RbBa$_{2}$VO$_{5}$ (space group I4/mcm) by HSE06 => computed band gap 2.97 eV
Ti$_{3}$Tc$_{23}$Si$_{3}$ (space group R3m) by r²SCAN => net moment 0.00 μB/atom
NaGeSi$_{12}$C$_{12}$H$_{9}$ (space group P1) by HSEsol => energy of formation -0.22 eV/atom
Ti5HgPbB8 (space group P3m1) by r²SCAN => net moment 0.00 μB/atom
AgCuMgSiTe4 (space group Pc) by r2SCAN+rVV10 => bulk modulus 49 GPa
CuZnTeI (space group R3m) by r2SCAN+rVV10 => shear modulus 20 GPa, Young's modulus 53 GPa
Ni19FeO20 (space group C2/c) by r2SCAN+U => bulk modulus 211 GPa
Y$_{2}$Si$_{2}$O$_{7}$ (YDS) (space group P$\bar{1}$) by HSE06 => computed band gap 6.66 eV
Nd$_{3}$TaN$_{4}$ (space group C2/c) by r²SCAN => energy above competing phases 48 meV/atom, states at Fermi level 0.22 per eV per atom
Rh$_{2}$TiAl (space group I4/mmm), $\mathrm{Va_{Ti}}^{0}$, Ti-rich limit by r²SCAN => defect formation energy 2.74 eV
ScInGaO$_{2}$ (space group R$\bar{3}$m) by r²SCAN => net moment 0.00 μB/atom
defect chalcopyrite zinc aluminum telluride by r2SCAN+rVV10 => density 4.88 g/cm³, energy above competing phases -23 meV/atom, cohesive energy 3.28 eV/atom; vs expt.: density 4.965 g/cm³ (chalcopyrite type, calculated from X-ray cell)
Cs$_{12}$Ag$_{5}$BiCuTa$_{5}$Te$_{24}$ (space group F222) by r2SCAN+rVV10 => density 5.52 g/cm³, energy above competing phases 25 meV/atom, cohesive energy 3.53 eV/atom
monoclinic RbMo3O6 (space group P2_1/m) by HSE06 => computed band gap 0.00 eV
spinel AlV$_{2}$O$_{4}$ (space group Fd$\bar{3}$m) by r²SCAN => energy of formation -2.83 eV/atom
rhombohedral perovskite LaNiO$_{3}$ by r2SCAN+U => density 7.16 g/cm³, states at Fermi level 0.134 per eV per atom; vs expt.: density 7.219 g/cm³ (rhombohedral)
CuHgZnAlTe$_{4}$(101) surface (space group I$\bar{4}$) by r2SCAN+rVV10 => surface energy 0.47 J/m2
NiPdAl$_{3}$(01$\bar{1}$1) surface (space group P3m1) by the study of adsorption in HSE06 (starting from r2SCAN's structures) => adsorption energy of CO by HSE06 -1.41 eV
NaGaOS(010) surface (space group Cmc2$_{1}$) by r2SCAN+rVV10 => surface energy 0.34 J/m2
Mg$_{3}$Co (space group P6$_{3}$cm) by r²SCAN => density 2.86 g/cm³, energy above competing phases 176 meV/atom, cohesive energy 2.29 eV/atom, states at Fermi level 0.48 per eV per atom
ordered Cs$_{1.5}$K$_{0.5}$AuBr (space group P4/mmm) by r2SCAN+rVV10 => energy of formation -1.17 eV/atom
RhSbSe (space group P213), (100) surface by r²SCAN => ionization energy 5.01 eV
high-pressure divanadyl pyrophosphate by r2SCAN+U => energy of formation -2.47 eV/atom
Ti4Sb3Te (space group P63/mmc) by r²SCAN => net moment 0.00 μB/atom
TaW$_{8}$ (space group P$\bar{3}$m1) by r²SCAN => bulk modulus 308 GPa
W$_{3}$Pt$_{2}$C$_{2}$ (space group P6$_{3}$/mmc) by r²SCAN => volume 12.6 Å³/atom
Sr4PtTi3O12 (space group P4/mnc) by r²SCAN => net moment 0.00 μB/atom
Ta$_{2}$Ir$_{2}$GaSb(101) surface (space group I$\bar{4}$2d) by r2SCAN+rVV10 (remark: may be polar) => surface energy 2.65 J/m2
TlCu$_{2}$O$_{4}$(211) surface (space group I4$_{1}$/a) by r2SCAN+U+rVV10 => ionization energy 6.17 eV
YAu$_{3}$(001) surface (space group Cmcm) by r²SCAN => surface energy 1.11 J/m2
Eu$_{2}$CBi (space group Cc) by r2SCAN+rVV10 => net moment 3.50 μB/atom
Ni3Al2Ge (space group P4/mmm), (001) surface, no spin by r²SCAN => work function 4.79 eV